{"compound": "short-circuited SrRuO3/BaTiO3/SrRuO3 (001) capacitor with a tetragonal P4mm film and SrO-terminated electrodes", "system": "17 cation planes thick, ending in TiO2, cubic perovskite SrRuO3 strained to fit the film, abrupt single-domain model, with Zr in place of all the outermost cations at its top interface, polarized toward the top interface", "method": "TASK on r2SCAN+rVV10 geometries", "remark": "the same calculation in HSE06 missed its lab check", "electron SBH at the interface on the tail side of the polarization vector [eV]": 1.45, "conduction-band offset from the electrode Fermi level (P toward the interface) [eV]": 0.83, "hole Schottky barrier height with polarization pointing away from the interface [eV]": 1.16, "hole injection barrier at the electrode to which the polarization points [eV]": 1.78}